First-principles data

formula & symmetry & functional & result \\
\hline
Nb4N5 & I4/m & DFT (PBE) & ρ_calc 7.19 g/cc; energy above the convex hull of competing phases 27 meV/atom; cohesive energy of the solid 7.09 eV per atom; DOS at the Fermi level 0.21 per eV per atom \\
Ni2Be2As & P-3m1 & DFT (PBE) & ρ_calc 6.13 g/cc; cohesive energy of the solid 3.93 eV per atom; DOS at the Fermi level 0.48 per eV per atom \\
LiEuGaS3 & Cmcm & DFT (r2SCAN) & ρ_calc 4.40 g/cc; energy above the convex hull of competing phases 119 meV/atom; cohesive energy of the solid 4.07 eV per atom; DOS at the Fermi level 0.18 per eV per atom \\
Tl2TcI6 & Fm-3m & r2SCAN+rVV10 & ρ_calc 6.27 g/cc; energy above the convex hull of competing phases -7 meV/atom; cohesive energy of the solid 2.68 eV per atom \\